Computed values

formula & symmetry & case & method & result & experiment \\
\hline
orthorhombic TiNb12Al3 & Pmmm, no. 47 & - & r²SCAN & ρ_calc 7.36 g/cm³; energy above the lowest-energy combination of other phases 15 meV atom⁻¹; E_coh per atom 5.96 eV/atom; D(EF) 1.16 per eV per atom & - \\
ullmannite-type PdSbS & - & - & r²SCAN & net magnetization 0.00 μ_B/atom & - \\
hexagonal CsMgI3 & P63/mmc, no. 194 & - & r²SCAN+rVV10 & calculated electronic band gap 3.63 eV & band gap 4.8 eV (CsNiCl3 type, approximate value) \\
Cs3AuSn4 & Pmmn & - & r²SCAN & average volume per atom 43.9 Å^3/atom & - \\
rhombohedral K3Au3Bi2 & R-3m, no. 166 & - & r²SCAN+rVV10 & formation enthalpy -0.41 eV/atom & - \\
hexagonal ScTaN2 & P63/mmc, no. 194 & - & r²SCAN & ρ_calc 9.83 g/cm³; energy above the lowest-energy combination of other phases -77 meV atom⁻¹; E_coh per atom 7.26 eV/atom; D(EF) 0.01 per eV per atom & - \\
HgZn2Se3 & Cc & - & r²SCAN & average volume per atom 24.7 Å^3/atom & - \\
AgBiTe2 & R-3m & - & the RPA on the bulk modulus (on r²SCAN's orbitals) & bulk modulus K calculated within the RPA 54 GPa & - \\
Hf5AgBi3 & P63/mcm & (0001) surface & r²SCAN & γ_surf 1.29 J/m^2 & - \\
rhombohedral MgTi4Fe3Co2 & R-3m, no. 166 & no spin & r²SCAN & ρ_calc 6.54 g/cm³; E_coh per atom 4.56 eV/atom; D(EF) 0.28 per eV per atom & - \\
trigonal HfAl4C4 & P-3m1, no. 164 & - & r²SCAN & ρ_calc 5.29 g/cm³; energy above the lowest-energy combination of other phases 12 meV atom⁻¹; E_coh per atom 6.09 eV/atom; D(EF) 0.12 per eV per atom & - \\
Sr4Ge3O10 & Cmce & - & r²SCANh & average volume per atom 12.7 Å^3/atom & - \\
cubic MnFe3Co4 & Im-3m, no. 229 & compare: elements & LDA & band gap calculated within the local density approximation 0.00 eV & - \\
trigonal MnCo3Ge2 & P-3m1, no. 164 & (0001) surface & r²SCAN & work function Φ 4.34 eV & - \\
rhombohedral Bi2Po3 & R-3m, no. 166 & - & r²SCAN+rVV10 & ρ_calc 9.43 g/cm³; energy above the lowest-energy combination of other phases -35 meV atom⁻¹; E_coh per atom 2.65 eV/atom; D(EF) 0.00 per eV per atom & - \\
monoclinic Co3O2F4 & P21/c, no. 14 & element: Co & r²SCAN+U+V (U and V by linear response) & maximum local magnetic moment (r2SCAN+U+V) 2.89 μ_B & - \\
tetragonal MnNi3 & I4/mmm, no. 139 & (114) surface & r²SCAN & work function Φ 4.65 eV & - \\
trigonal Ba3MgTaNbO9 & P3m1, no. 156 & - & r²SCAN & formation enthalpy -3.26 eV/atom & - \\
trigonal Ti2Ni3Zn & P-3m1, no. 164 & - & r²SCAN+DMFT at 600 K with a fixed double counting, paramagnetic & DMFT gap in the paramagnetic phase 0.0 eV; DFT+DMFT mass enhancement factor 1.22; Sommerfeld coefficient γ per formula unit from DMFT 12.8 mJ/(mol K²); highest DMFT-calculated instantaneous local moment along the quantization axis 1.62 μ_B; largest persistent on-site moment along one axis in the paramagnetic DMFT solution 0.13 μ_B & - \\
rhombohedral CaVO2 & R-3m, no. 166 & - & r²SCAN+U & maximum atomic magnetic moment μ_max 2.20 μ_B; saturation magnetization 0.00 T; energy change from FM to the most stable non-FM ordering -129 meV per magnetic atom & - \\
monoclinic CoC6O2N6H8 & C2/m, no. 12 & - & HSE & calculated electronic band gap 4.18 eV & - \\
rhombohedral Zn2TeSe & R3m, no. 160 & - & r²SCAN+rVV10 & net magnetization 0.00 μ_B/atom & - \\
chalcopyrite AgGaTe2 & - & (101) surface & r²SCAN+rVV10 & γ_surf 0.44 J/m^2 & - \\
CsDy2Ag3Te5 & Cmcm & - & r²SCAN+rVV10 & formation enthalpy -1.04 eV/atom & - \\